Calculated properties

[SOGGA] thortveitite-type In2Si2O7: theoretical smallest direct gap = 2.864 eV
[HISS] triclinic B2 Ba1 O3 S3 Zr1 [P1]: theoretical smallest direct gap = 4.041 eV